{"formula": "TiWC", "sg": "P3m1", "case": "+1% biaxial strain in the (10-10) plane", "xc": "r²SCAN", "lattice parameter c [angstrom]": 4.869, "density ρ [g/cm³]": 10.63, "average nearest-neighbour interatomic distance [angstrom]": 2.118, "smallest first-neighbour distance of titanium [angstrom]": 2.111, "longest Ti–neighbour distance in the first coordination sphere [angstrom]": 2.127, "lattice strain Δd/d_0 of the (10-10) planes [%]": -0.698}
{"formula": "Sr2HfTiO6", "sg": "I4/m, no. 87", "xc": "GGA-PBE", "remark": "doubtful", "electron band mass [m₀]": 0.81}